First-principles data

## amorphous InGaZnO4 of low density (5.53 g/cm³), O atom (neighbours In at 2.05 Å (which has 4 O), In at 2.21 Å (5 O), In at 2.22 Å (5 O); 3.24 Å from the defect) at an O vacancy (charge +1; the missing O was bonded to 1 In, 1 Ga and 1 Zn; nearest metals Ga at 1.9 Å, In at 2.1 Å, Zn at 2.7 Å, Zn at 2.8 Å and Zn at 3.4 Å)
DFT-r2SCAN results
remark: a learned potential made the glass; it may ionize in a larger cell; this form is never the stable one in HSE06
net s spin on the atom (in its PAW sphere): 0.004 electrons
net p spin on the atom (in its PAW sphere): 0.054 electrons